Computed values

Task: estimate the PBEsol + Boltzmann transport result for hcp Pb (space group No. 194) (remark: the phonons aren't converged; the lattice has imaginary phonons at 295 K in one or more functionals; the mean free path is too short for Boltzmann transport to be reliable).
Answer: electron mean free path at 295 K, as ρλ over the phonon-limited resistivity (along a) 5.66 nm, electron mean free path at 295 K, as ρλ over the phonon-limited resistivity (along c) 5.79 nm, current-weighted electron mean free path at 295 K (along a) 6.22 nm and current-weighted electron mean free path at 295 K (along c) 6.76 nm

Task: estimate the r2SCAN + spin-orbit coupling + Boltzmann transport result for YRu2Si2 (space group No. 139) (remark: the same calculation in r2SCAN missed its lab check).
Answer: electron mean free path at 295 K, as ρλ over the phonon-limited resistivity (along a) 8.70 nm, electron mean free path at 295 K, as ρλ over the phonon-limited resistivity (along c) 8.92 nm, current-weighted electron mean free path at 295 K (along a) 9.16 nm and current-weighted electron mean free path at 295 K (along c) 9.36 nm